* KTa4C2N4 (P2_1/m): DFT (r2SCAN) K0 108 GPa